Simulation summary

r²SCAN+rVV10 run on orthorhombic BaBr6Th (Pmma, No. 51) finished: hole mass (along b) = 2.2 m_e, hole mass (along a) = 5.7 m_e, hole mass (along c) = 7.6 m_e